Calculated properties

Calculations on the (112̄0) facet of Cd1 N1 Sb1 Si1 in P3m1 (d_slab = 3.9 Å) with HSE06 yield an ionisation energy of 5.46 eV.
With WC, we obtain for the (110) facet of Ru1 Te1 Ti1 in F4̄3m (d_slab = 10.7 Å) an ionisation energy of 4.08 eV.
With LAK, we obtain for the (110) facet of Bi1 Co1 Ti1 in F4̄3m (d_slab = 8.4 Å) an ionisation energy of 4.26 eV.
Calculations on a two-dimensional structure of Ga1 In3 S1 Se1 Te2 with PBEsol yield an ionisation energy of 5.65 eV.
With PBE, we obtain for the (112̄0) facet of Cl4 La1 Rb1 in R3̄m (d_slab = 10.2 Å) an ionisation energy of 6.85 eV.
Calculations on the (100) facet of Al1 In2 Sb3 in I4̄m2 (d_slab = 9.2 Å) with HSE06@PBE yield an ionisation energy of 4.91 eV.
Calculations on the (010) facet of Ge1 Si5 in Imm2 (H-terminated 11.6 Å slab) with PBE yield an ionisation energy of 4.59 eV.
With LDA, we obtain for a two-dimensional structure of tetragonal tin(II) oxide (1L) an ionisation energy of 5.63 eV. In the lab, SnO (P4/nmm) shows an ionisation energy of 4.65 eV (film, p-type, measured in air, photoelectron spectroscopy in air).